DFT (r2SCAN) run on TbPt2Sn in P63/mmc, #194 (remark: 4f moments left out) finished: magnetization M = 0.00 μB per atom
rev-vdW-DF2 run on BaCaPb in Pnma, #62 finished: E_form = -0.65 eV per atom